[HSE06 ΔSCF on r²SCAN geometries] amorphous InGaZnO4 of low density (5.53 g/cm³), In atom (with a share of the trapped electrons; neighbours O at 2.11, 2.13 and 2.41 Å; nearest metal Zn at 2.61 Å; 4.38 Å from the defect) at interstitial H (charge -1; as a hydroxyl; nearest metals Zn at 2.5 Å, Zn at 2.5 Å, Zn at 2.7 Å, Zn at 3.2 Å and Zn at 3.6 Å) (remark: not checked against measurements; a learned potential made the glass; it may ionize in a larger cell; metals trap two of the electrons, and in HSE06 such forms are almost never as stable as charge +1; includes a lasting rearrangement of the glass; without the cell's charged background, about 0.2 eV higher per unit of positive charge): In 3d binding energy relative to the average for indium in the defect-free film = -0.87 eV
[HSE06 ΔSCF on r²SCAN+rVV10 geometries] hydroxylated α-quartz SiO2(0001) (9.7 geminal OH/nm²), O atom (bonded to C and Al; accepting an H bond from O) of intact adsorbed AlMe2(OiPr), areal coverage of 0.70 per square nanometer (remark: its lab check passed, but had no case like this): O 1s binding energy (referenced to the vacuum level of the adsorbate-free surface, calibrated to one measured line) = 536.51 eV, O 1s BE shift from the substrate signal = -1.47 eV